First-principles data

Q: What does PET-OMat-S (machine-learned potential) give for CaPb2Se3SrTe in Pm?
A: The ΔH_f is -1.20 eV per atom.